Computed values

| Formula | Symmetry | Case | Theory | Average DOS within approximately ±0.2 eV of the Fermi level [states/eV per atom] | Strain energy [meV/atom] | avg. in-plane stress (+ = tension) [GPa] |
|---|---|---|---|---|---|---|
| Ca2HfZrSbP3 | Pm | -1% biaxial strain in the (001) plane | HSE06 hybrid DFT | 0.110 | 2.068 | -1.468 |